{"compound": "metal-insulator-metal stack (monoclinic HfO2(001), Ti3AlC(001) electrodes)", "system": "Ti atom (bonded to 1 O at 2.15 Å, 1 C at 2.15 Å, 1 B at 2.23 Å and 2 Al at 2.78 to 2.88 Å; bonded to the added B; in the electrode's outer plane) at interstitial B (0.6 Å outside the electrode's outer plane) in a stack", "method": "PBEsol ΔSCF on r²SCAN geometries", "remark": "atoms' shifts narrowly missed their lab check; one small model of the interface; the stack's own moments are left out", "ΔE_B(Ti 2p) relative to the same atom in the defect-free system [eV]": -0.04, "initial-state contribution to the Ti 2p core-level shift relative to the same atom without the defect [eV]": -0.21, "core-hole screening contribution to the Ti 2p shift with respect to the same atom in the absence of the defect [eV]": 0.17}
{"compound": "wurtzite AlN", "space_group": "P63mc", "system": "Ti on Al's site next to Y on Al's site, charge +1, atom: Ti with 4 N at 1.88 to 1.96 Å, part of the defect", "method": "HSE06 ΔSCF on r²SCAN geometries", "remark": "such values missed their lab check, which had only other elements", "ΔE_B(Ti 2p) relative to Ti_Al (q = +1) [eV]": -0.18}
{"compound": "amorphous SiO2 between TiN(001) electrodes with 1.7 more O per nm²", "system": "Ti atom (bonded to 5 N at 2.05 to 2.19 Å and 1 O at 2.17 Å; bonded to the added O; 4.2 Å into the electrode from the electrode's outer plane) at O on N's site (4.2 Å into the electrode from the electrode's outer plane) in a stack", "method": "PBEsol ΔSCF on r²SCAN geometries", "remark": "atoms' shifts narrowly missed their lab check; one small model of the interface", "ΔE_B(Ti 2p) relative to the same atom in the defect-free system [eV]": 0.04, "initial-state contribution to the Ti 2p core-level shift relative to the same atom without the defect [eV]": 0.09, "core-hole screening contribution to the Ti 2p shift with respect to the same atom in the absence of the defect [eV]": -0.05}
{"compound": "TiN(001)/a-HfO2/TiN(001) stack", "system": "Ti atom (bonded to 6 N at 2.08 to 2.22 Å; bonded to the added N; in the electrode's outer plane) at interstitial N (2.2 Å into the amorphous HfO2 from the electrode's outer plane) in a stack", "method": "LAK ΔSCF on r²SCAN geometries", "remark": "atoms' shifts narrowly missed their lab check; one small model of the interface; the stack has a lower, rebuilt form; includes a wider rearrangement of the stack", "ΔE_B(Ti 2p) relative to the same atom in the defect-free system [eV]": 0.28}